Calculated properties

| Compound | Case | Theory | Wiberg bond order of the As–O(carboxyl) bond | Wiberg index of the arsenic–oxo bond | WBI of the As–O(hydroxide) bond |
|---|---|---|---|---|---|
| [AsO(C₂H₃O₂)(OH)]⁻ in aqueous solution | trigonal pyramidal, singlet, ligand bound by 1 carboxyl O; ligand, in any protonation state: acetate | ωB97M-V/SMD//B3LYP-D4 with no outer waters | 0.47 | 1.22 | 0.73 |